Simulation summary

- MoSeTe, 2D form, biaxial in-plane strain ε = -0.75%: rSCAN (remark: doubtful) VBM depth below vacuum 5.03 eV